Simulation summary

Calculations on SrBO3H (P2_1/c, no. 14) with DFT (r2SCAN) yield a 1s orbital population per H atom (occupied states) of 0.4, a centroid of the occupied H 1s PDOS (E_VBM = 0) of -6.64 eV, a 2p orbital population per B atom (occupied states) of 1.1, a centroid of the occupied B 2p PDOS (E_VBM = 0) of -3.89 eV, a 2p orbital population per O atom (occupied states) of 5.1 and a centroid of the occupied O 2p PDOS (E_VBM = 0) of -2.47 eV.
Calculations on RhFeMgO4 (P4_122, no. 91) with r2SCAN+U yield a 3d orbital population per Fe atom (occupied states) of 5.6, a centroid of the occupied Fe 3d PDOS (E_VBM = 0) of -6.73 eV, a 4d orbital population per Rh atom (occupied states) of 7.3, a centroid of the occupied Rh 4d PDOS (E_VBM = 0) of -2.28 eV, a 2p orbital population per O atom (occupied states) of 5.2 and a centroid of the occupied O 2p PDOS (E_VBM = 0) of -4.22 eV.
Calculations on AuYCaS3 (Cmcm, no. 63) with DFT (r2SCAN) yield a 4d orbital population per Y atom (occupied states) of 1.9, a 5d orbital population per Au atom (occupied states) of 9.5, a centroid of the occupied Au 5d PDOS (E_VBM = 0) of -4.02 eV, a 3p orbital population per S atom (occupied states) of 4.9 and a centroid of the occupied S 3p PDOS (E_VBM = 0) of -2.79 eV.
With DFT (r2SCAN), we obtain for RbK2Al3F12 (R-3m) a 4p orbital population per Rb atom (occupied states) of 5.9, a centroid of the occupied Rb 4p PDOS (E_VBM = 0) of -6.17 eV, a 3p orbital population per K atom (occupied states) of 6.0, a centroid of the occupied K 3p PDOS (E_VBM = 0) of -9.70 eV, a 3p orbital population per Al atom (occupied states) of 0.5 and a centroid of the occupied Al 3p PDOS (E_VBM = 0) of -3.50 eV.
With DFT (r2SCAN), we obtain for Au4IrY5 (P4/mmm, no. 123) a 4d orbital population per Y atom (occupied states) of 2.1, an Y 4d-band center vs. EF (occupied states) of -2.67 eV, a 5d orbital population per Ir atom (occupied states) of 8.1, an Ir 5d-band center vs. EF (occupied states) of -2.44 eV, a 5d orbital population per Au atom (occupied states) of 9.6 and an Au 5d-band center vs. EF (occupied states) of -5.09 eV.
Calculations on InIr4Y5 (P4/mmm, no. 123) with DFT (r2SCAN) yield a 5p orbital population per In atom (occupied states) of 2.3 and an In 5p-band center vs. EF (occupied states) of -2.01 eV.
With DFT (r2SCAN), we obtain for BaMg5Zn2 (Immm) a 5p orbital population per Ba atom (occupied states) of 6.0, a Ba 5p-band center vs. EF (occupied states) of -13.75 eV, a 3d orbital population per Zn atom (occupied states) of 10 and a Zn 3d-band center vs. EF (occupied states) of -7.32 eV.
With DFT (r2SCAN), we obtain for Al2Nb5C3 (R-3m, no. 166) a 4d orbital population per Nb atom (occupied states) of 4.1, a Nb 4d-band center vs. EF (occupied states) of -3.39 eV, a 3p orbital population per Al atom (occupied states) of 2.1, an Al 3p-band center vs. EF (occupied states) of -3.01 eV, a 2p orbital population per C atom (occupied states) of 3.2 and a C 2p-band center vs. EF (occupied states) of -4.63 eV.
With DFT (r2SCAN), we obtain for ZnCaF4 (I4_1/amd, no. 141) a 3d orbital population per Zn atom (occupied states) of 9.9, a centroid of the occupied Zn 3d PDOS (E_VBM = 0) of -2.67 eV, a 2p orbital population per F atom (occupied states) of 5.8 and a centroid of the occupied F 2p PDOS (E_VBM = 0) of -1.82 eV.
Calculations on Al4GaPt3La2 (P-4m2, no. 115) with DFT (r2SCAN) yield a 5d orbital population per La atom (occupied states) of 2.1, a La 5d-band center vs. EF (occupied states) of -2.44 eV, a 4f orbital population per La atom (occupied states) of 0.2, a La 4f-band center vs. EF (occupied states) of -1.91 eV, a 5d orbital population per Pt atom (occupied states) of 9.0 and a Pt 5d-band center vs. EF (occupied states) of -3.68 eV.
With DFT (r2SCAN), we obtain for AgCu3 (C2/m, no. 12) a 3d orbital population per Cu atom (occupied states) of 9.8, a Cu 3d-band center vs. EF (occupied states) of -2.79 eV, a 4d orbital population per Ag atom (occupied states) of 9.8 and an Ag 4d-band center vs. EF (occupied states) of -5.40 eV.
Calculations on Ga8Pd3Y3 (C2/m, no. 12) with DFT (r2SCAN) yield a 4d orbital population per Y atom (occupied states) of 2.1, an Y 4d-band center vs. EF (occupied states) of -2.71 eV, a 4d orbital population per Pd atom (occupied states) of 9.2, a Pd 4d-band center vs. EF (occupied states) of -3.70 eV, a 4s orbital population per Ga atom (occupied states) of 1.0 and a Ga 4s-band center vs. EF (occupied states) of -6.82 eV.
With DFT (r2SCAN), we obtain for Cu6La4CaS10 (P-1, no. 2) a 5d orbital population per La atom (occupied states) of 1.8, a 4f orbital population per La atom (occupied states) of 0.2, a centroid of the occupied La 4f PDOS (E_VBM = 0) of -1.96 eV, a 3d orbital population per Cu atom (occupied states) of 9.7, a centroid of the occupied Cu 3d PDOS (E_VBM = 0) of -2.05 eV and a 3p orbital population per S atom (occupied states) of 4.9.
With DFT (r2SCAN), we obtain for NbSrTeO6 (P-31c, no. 163) a 4d orbital population per Nb atom (occupied states) of 2.6, a Nb 4d-band center vs. EF (occupied states) of -5.86 eV, a 5s orbital population per Te atom (occupied states) of 1.1, a Te 5s-band center vs. EF (occupied states) of -9.78 eV, a 5p orbital population per Te atom (occupied states) of 1.4 and a Te 5p-band center vs. EF (occupied states) of -7.73 eV.
With DFT (r2SCAN), we obtain for Ru3Y2Ge5 (Ibam, no. 72) a 4p orbital population per Ge atom (occupied states) of 2.7 and a Ge 4p-band center vs. EF (occupied states) of -3.75 eV.
Calculations on GaPd14Ge (Amm2, no. 38) with DFT (r2SCAN) yield a 4s orbital population per Ge atom (occupied states) of 1.4, a Ge 4s-band center vs. EF (occupied states) of -9.29 eV, a 4p orbital population per Ge atom (occupied states) of 2.5 and a Ge 4p-band center vs. EF (occupied states) of -4.53 eV.
Calculations on RuScGe (P-62m, no. 189) with DFT (r2SCAN) yield a 4p orbital population per Ge atom (occupied states) of 3.0 and a Ge 4p-band center vs. EF (occupied states) of -3.35 eV.
Calculations on Ni2VAl (Fm-3m) with DFT (r2SCAN) yield a 3d orbital population per Ni atom (occupied states) of 8.9, a Ni 3d-band center vs. EF (occupied states) of -2.44 eV, a 3d orbital population per V atom (occupied states) of 3.9, a V 3d-band center vs. EF (occupied states) of -2.42 eV, a 3p orbital population per Al atom (occupied states) of 2.7 and an Al 3p-band center vs. EF (occupied states) of -3.85 eV.
With DFT (r2SCAN), we obtain for In12Ir7Sr2 (P-6, no. 174) a 5d orbital population per Ir atom (occupied states) of 8.3, an Ir 5d-band center vs. EF (occupied states) of -2.20 eV, a 5s orbital population per In atom (occupied states) of 1.1, an In 5s-band center vs. EF (occupied states) of -5.95 eV, a 5p orbital population per In atom (occupied states) of 2.0 and an In 5p-band center vs. EF (occupied states) of -3.60 eV.
Calculations on Fe9V2La (R-3m, no. 166) with DFT (r2SCAN) yield a 3d orbital population per Fe atom (occupied states) of 6.7 and a Fe 3d-band center vs. EF (occupied states) of -2.59 eV.
With r2SCAN+U, we obtain for MgFe2O9P2 (Pnma, no. 62) a 3d orbital population per Fe atom (occupied states) of 5.6, a centroid of the occupied Fe 3d PDOS (E_VBM = 0) of -5.67 eV, a 3p orbital population per P atom (occupied states) of 1.0, a centroid of the occupied P 3p PDOS (E_VBM = 0) of -5.48 eV, a 2p orbital population per O atom (occupied states) of 5.1 and a centroid of the occupied O 2p PDOS (E_VBM = 0) of -3.18 eV.
Calculations on ZnCuLa2 (Fm-3m, no. 225) with DFT (r2SCAN) yield a 3d orbital population per Zn atom (occupied states) of 9.9 and a Zn 3d-band center vs. EF (occupied states) of -7.26 eV.
Calculations on Sc2CeK2S6 (C2/m, no. 12) with r2SCAN+rVV10 yield a 3p orbital population per K atom (occupied states) of 6.0, a centroid of the occupied K 3p PDOS (E_VBM = 0) of -12.73 eV, a 5d orbital population per Ce atom (occupied states) of 2.2, a 4f orbital population per Ce atom (occupied states) of 1.0, a centroid of the occupied Ce 4f PDOS (E_VBM = 0) of -0.62 eV and a 3d orbital population per Sc atom (occupied states) of 1.6.
Calculations on calcium difluoride (Fm-3m, no. 225) with DFT (r2SCAN) yield a 2p orbital population per F atom (occupied states) of 5.8 and a centroid of the occupied F 2p PDOS (E_VBM = 0) of -1.16 eV.